interstitial H in a-InGaZnO4 at a reduced density of 4.75 g/cm³, Zn–H–In bridge in charge state -1, Zn–H 1.71 Å, H–In 1.81 Å, min. H···O separation 2.57 Å
functional: r2SCAN
remark: a learned potential made the glass; this method's wavenumbers just missed their lab check
highest harmonic vibrational frequency of H: 1577 cm-1
net atomic charge of H from Bader analysis: -0.40 e

H at an interstitial site in amorphous In-Ga-Zn oxide (In:Ga:Zn = 3:2:1 at. ratio), -1 charge state, H–Ga bond lengths 1.73 Å and 1.92 Å, shortest H···O distance 2.37 Å
functional: r2SCAN
remark: a learned potential made the glass; this method's wavenumbers just missed their lab check
highest harmonic vibrational frequency of H: 1413 cm-1
net atomic charge of H from Bader analysis: -0.50 e

H at an interstitial site in amorphous In-Ga-Zn oxide (In:Ga:Zn = 1:2:1 at. ratio), Zn–H–In bridge in charge state -1, Zn–H 1.82 Å, H–In 1.90 Å, min. H···O separation 2.48 Å
functional: r2SCAN
remark: a learned potential made the glass; this method's wavenumbers just missed their lab check
highest harmonic vibrational frequency of H: 1280 cm-1
net atomic charge of H from Bader analysis: -0.45 e

hydrogen-occupied oxygen vacancy (one H) in a-In-Ga-Zn-O, metal atomic ratio In:Ga:Zn = 1:1:4, charge state +1, H–Ga bonds 1.84 and 1.87 Å, H–Zn bond 2.01 Å, shortest H–O distance 2.80 Å
functional: r2SCAN
remark: a learned potential made the glass; this method's wavenumbers just missed their lab check
highest harmonic vibrational frequency of H: 1087 cm-1
net atomic charge of H from Bader analysis: -0.50 e

an O vacancy holding one H in amorphous Sn-Zn oxide (Sn:Zn = 1:2), charge -1, with H bonded to Zn at 1.67 Å, Zn at 1.70 Å, Zn at 2.19 Å, and 2.49 Å from the nearest O
functional: r2SCAN
remark: a learned potential made the glass; this method's wavenumbers just missed their lab check
highest harmonic vibrational frequency of H: 1416 cm-1
net atomic charge of H from Bader analysis: -0.41 e

an O vacancy holding one H in amorphous In-Ga-Zn oxide (In:Ga:Zn = 3:1:2), charge -1, with H bonded to Zn at 1.75 Å, Zn at 1.94 Å, Zn at 2.05 Å, and 2.58 Å from the nearest O
functional: r2SCAN
remark: a learned potential made the glass; this method's wavenumbers just missed their lab check
highest harmonic vibrational frequency of H: 1137 cm-1
net atomic charge of H from Bader analysis: -0.48 e

hydrogen-occupied oxygen vacancy (one H) in a-In-Ga-Zn-O, metal atomic ratio In:Ga:Zn = 4:2:3, defect charge state -1, H forming bonds of 1.70 Å with Zn and of 1.98 and 2.28 Å with In, minimum H–O separation 2.34 Å
functional: r2SCAN
remark: a learned potential made the glass; this method's wavenumbers just missed their lab check
highest harmonic vibrational frequency of H: 1533 cm-1
net atomic charge of H from Bader analysis: -0.49 e

H at an interstitial site in amorphous In-Ga-Zn oxide (In:Ga:Zn = 1:4:1 at. ratio), Zn–H–Ga bridge in charge state -1, Zn–H 1.58 Å, H–Ga 1.79 Å, min. H···O separation 2.38 Å
functional: r2SCAN
remark: a learned potential made the glass; this method's wavenumbers just missed their lab check
highest harmonic vibrational frequency of H: 1756 cm-1
net atomic charge of H from Bader analysis: -0.43 e

H interstitial in amorphous Ga-Zn-O (Ga:Zn = 1:5), -1 charge state, H–Zn bond lengths 1.54 Å and 2.02 Å, shortest H···O distance 2.48 Å
functional: r2SCAN
remark: a learned potential made the glass; this method's wavenumbers just missed their lab check
highest harmonic vibrational frequency of H: 1818 cm-1
net atomic charge of H from Bader analysis: -0.40 e

H interstitial in amorphous In-Zn-O (In:Zn = 1:5), -1 charge state, H–Zn bond lengths 1.64 Å and 1.66 Å, shortest H···O distance 2.38 Å
functional: r2SCAN
remark: a learned potential made the glass; this method's wavenumbers just missed their lab check
highest harmonic vibrational frequency of H: 1584 cm-1
net atomic charge of H from Bader analysis: -0.40 e

H at an interstitial site in amorphous In-Ga-Zn oxide (In:Ga:Zn = 1:3:6 at. ratio), Zn–H–Ga bridge in charge state -1, Zn–H 1.68 Å, H–Ga 1.89 Å, min. H···O separation 2.42 Å
functional: r2SCAN
remark: a learned potential made the glass; this method's wavenumbers just missed their lab check
highest harmonic vibrational frequency of H: 1475 cm-1
net atomic charge of H from Bader analysis: -0.49 e

hydrogen interstitial in a-Ga2O3, charge -1, H coordinated to Ga at 1.57 Å, nearest-neighbour O of H at 2.50 Å
functional: r2SCAN
remark: a learned potential made the glass; this method's wavenumbers just missed their lab check
highest harmonic vibrational frequency of H: 1865 cm-1
net atomic charge of H from Bader analysis: -0.43 e

hydrogen-occupied oxygen vacancy (one H) in a-In-Ga-Zn-O, metal atomic ratio In:Ga:Zn = 2:1:2, charge +1, with H bonded to Ga at 1.68 Å, Zn at 1.94 Å, In at 2.36 Å, and 2.75 Å from the nearest O
functional: r2SCAN
remark: a learned potential made the glass; this method's wavenumbers just missed their lab check
highest harmonic vibrational frequency of H: 1378 cm-1
net atomic charge of H from Bader analysis: -0.46 e

H interstitial in amorphous In-Ga-O (In:Ga = 1:1), -1 charge state, H–In bond lengths 1.87 Å and 2.33 Å, shortest H···O distance 2.65 Å
functional: r2SCAN
remark: a learned potential made the glass; this method's wavenumbers just missed their lab check
highest harmonic vibrational frequency of H: 1300 cm-1
net atomic charge of H from Bader analysis: -0.48 e

hydrogen-occupied oxygen vacancy (one H) in a-In-Ga-Zn-O, metal atomic ratio In:Ga:Zn = 10:1:1, -1 charge state, H–In bond lengths 1.84 Å and 2.24 Å, shortest H···O distance 2.68 Å
functional: r2SCAN
remark: a learned potential made the glass; this method's wavenumbers just missed their lab check
highest harmonic vibrational frequency of H: 1398 cm-1
net atomic charge of H from Bader analysis: -0.49 e

interstitial H in amorphous In-Ga-Sn-Zn oxide (In:Ga:Sn:Zn = 2:1:1:2), charge -1, with H bonded to Zn at 1.57 Å, Zn at 1.73 Å, and 2.30 Å from the nearest O
functional: r2SCAN
remark: a learned potential made the glass; this method's wavenumbers just missed their lab check
highest harmonic vibrational frequency of H: 1932 cm-1
net atomic charge of H from Bader analysis: -0.45 e

H at an O vacancy site in amorphous Ga Zn oxide with Ga and Zn in the atomic ratio 5:1, +1 charge state, H–Ga bond lengths 1.64 Å and 1.94 Å, shortest H···O distance 2.60 Å
functional: r2SCAN
remark: a learned potential made the glass; this method's wavenumbers just missed their lab check
highest harmonic vibrational frequency of H: 1577 cm-1
net atomic charge of H from Bader analysis: -0.45 e

an O vacancy holding one H in amorphous In-Ga-Zn oxide (In:Ga:Zn = 1:3:2), charge +1, with H bonded to Ga at 1.69 Å, Ga at 1.77 Å, and 2.50 Å from the nearest O
functional: r2SCAN
remark: a learned potential made the glass; this method's wavenumbers just missed their lab check
highest harmonic vibrational frequency of H: 1574 cm-1
net atomic charge of H from Bader analysis: -0.48 e

H at an interstitial site in amorphous In-Ga-Zn oxide (In:Ga:Zn = 2:3:1 at. ratio), -1 charge state, H–In bond lengths 1.78 Å and 1.96 Å, shortest H···O distance 2.44 Å
functional: r2SCAN
remark: a learned potential made the glass; this method's wavenumbers just missed their lab check
highest harmonic vibrational frequency of H: 1663 cm-1
net atomic charge of H from Bader analysis: -0.42 e

hydrogen-occupied oxygen vacancy (one H) in a-In-Ga-Zn-O, metal atomic ratio In:Ga:Zn = 3:1:1, +1 charge state, H–In bond lengths 1.91 Å and 2.04 Å, shortest H···O distance 2.72 Å
functional: r2SCAN
remark: a learned potential made the glass; this method's wavenumbers just missed their lab check
highest harmonic vibrational frequency of H: 1304 cm-1
net atomic charge of H from Bader analysis: -0.48 e

H at an interstitial site in amorphous In-Ga-Zn oxide (In:Ga:Zn = 4:1:1 at. ratio), -1 charge state, H–In bond lengths 1.91 Å and 2.04 Å, shortest H···O distance 2.58 Å
functional: r2SCAN
remark: a learned potential made the glass; this method's wavenumbers just missed their lab check
highest harmonic vibrational frequency of H: 1167 cm-1
net atomic charge of H from Bader analysis: -0.46 e

hydrogen-occupied oxygen vacancy (one H) in a-In-Ga-Zn-O, metal atomic ratio In:Ga:Zn = 2:1:3, charge -1, with H bonded to Ga at 1.59 Å, Zn at 1.81 Å, In at 2.39 Å, and 2.58 Å from the nearest O
functional: r2SCAN
remark: a learned potential made the glass; this method's wavenumbers just missed their lab check
highest harmonic vibrational frequency of H: 1769 cm-1
net atomic charge of H from Bader analysis: -0.46 e

H interstitial in amorphous In-Zn-O (In:Zn = 5:1), -1 charge state, H–In bond lengths 1.87 Å and 2.03 Å, shortest H···O distance 2.63 Å
functional: r2SCAN
remark: a learned potential made the glass; this method's wavenumbers just missed their lab check
highest harmonic vibrational frequency of H: 1365 cm-1
net atomic charge of H from Bader analysis: -0.46 e

hydrogen-occupied oxygen vacancy (one H) in a-In-Ga-Zn-O, metal atomic ratio In:Ga:Zn = 1:1:2, Ga–H–In bridge in charge state -1, Ga–H 1.55 Å, H–In 2.09 Å, min. H···O separation 2.81 Å
functional: r2SCAN
remark: a learned potential made the glass; this method's wavenumbers just missed their lab check
highest harmonic vibrational frequency of H: 1964 cm-1
net atomic charge of H from Bader analysis: -0.42 e

H at an O vacancy site in amorphous In Zn oxide with In and Zn in the atomic ratio 2:1, In–H–Zn bridge in charge state +1, In–H 1.79 Å, H–Zn 1.81 Å, min. H···O separation 2.48 Å
functional: r2SCAN
remark: a learned potential made the glass; this method's wavenumbers just missed their lab check
highest harmonic vibrational frequency of H: 1568 cm-1
net atomic charge of H from Bader analysis: -0.40 e

H at an O vacancy site in amorphous Ga Zn oxide with Ga and Zn in the atomic ratio 1:2, -1 charge state, H–Zn bond lengths 1.62 Å and 1.85 Å, shortest H···O distance 2.64 Å
functional: r2SCAN
remark: a learned potential made the glass; this method's wavenumbers just missed their lab check
highest harmonic vibrational frequency of H: 1561 cm-1
net atomic charge of H from Bader analysis: -0.43 e

H at an O vacancy site in amorphous In Ga oxide with In and Ga in the atomic ratio 1:5, Ga–H–In bridge in charge state -1, Ga–H 1.58 Å, H–In 2.17 Å, min. H···O separation 2.44 Å
functional: r2SCAN
remark: a learned potential made the glass; this method's wavenumbers just missed their lab check
highest harmonic vibrational frequency of H: 1889 cm-1
net atomic charge of H from Bader analysis: -0.45 e

hydrogen-occupied oxygen vacancy (one H) in a-In-Ga-Zn-O, metal atomic ratio In:Ga:Zn = 5:1:6, In–H–Zn bridge in charge state -1, In–H 1.85 Å, H–Zn 1.87 Å, min. H···O separation 2.67 Å
functional: r2SCAN
remark: a learned potential made the glass; this method's wavenumbers just missed their lab check
highest harmonic vibrational frequency of H: 1404 cm-1
net atomic charge of H from Bader analysis: -0.43 e

H at an O vacancy site in amorphous In Ga oxide with In and Ga in the atomic ratio 3:1, Ga–H–In bridge in charge state +1, Ga–H 1.61 Å, H–In 2.06 Å, min. H···O separation 2.55 Å
functional: r2SCAN
remark: a learned potential made the glass; this method's wavenumbers just missed their lab check
highest harmonic vibrational frequency of H: 1761 cm-1
net atomic charge of H from Bader analysis: -0.47 e

interstitial H in amorphous In-Zn oxide (In:Zn = 1:1), charge -1, with H bonded to In at 1.83 Å, In at 1.85 Å, and 2.37 Å from the nearest O
functional: r2SCAN
remark: a learned potential made the glass; this method's wavenumbers just missed their lab check
highest harmonic vibrational frequency of H: 1762 cm-1
net atomic charge of H from Bader analysis: -0.43 e

H at an interstitial site in amorphous In-Ga-Zn oxide (In:Ga:Zn = 2:2:1 at. ratio), charge -1, H coordinated to Ga at 1.54 Å, nearest-neighbour O of H at 2.35 Å
functional: r2SCAN
remark: a learned potential made the glass; this method's wavenumbers just missed their lab check
highest harmonic vibrational frequency of H: 2042 cm-1
net atomic charge of H from Bader analysis: -0.40 e

H at an O vacancy site in amorphous Ga Zn oxide with Ga and Zn in the atomic ratio 2:1, -1 charge state, H–Ga bond lengths 1.65 Å and 1.79 Å, shortest H···O distance 2.54 Å
functional: r2SCAN
remark: a learned potential made the glass; this method's wavenumbers just missed their lab check
highest harmonic vibrational frequency of H: 1583 cm-1
net atomic charge of H from Bader analysis: -0.49 e